DFT results

Formula  Symmetry  Method  ΔH_f [eV/atom]
ZnCuBaGe2  I-4m2, no. 119  PET-OMat-S (machine-learned potential)  -0.36